* Cu diffusion along the (21-31) twin boundary in hcp Ru: RPBE (remark: the same calculation in r2SCAN missed its lab check) migration barrier of the Cu_Ru–V_Ru complex in the [-12-1-3] direction 1.62 eV, migration barrier of the pair of substitutional Cu and a vacancy on Ru sites (in the plane, perpendicular to [-12-1-3]) 1.62 eV, activation energy for migration of the Cu interstitial or interstitialcy along [-12-1-3] 1.16 eV, migration barrier of the Cu interstitial or interstitialcy (in the plane, perpendicular to [-12-1-3]) 1.69 eV